We ran DFT-r2SCAN on intermetallic Fe2CoMn3 (space group P2/m) (remark: not the ground state; doubtful) and found that its avg. NN distance at the Mn site (12 neighbors) is 2.430 Å.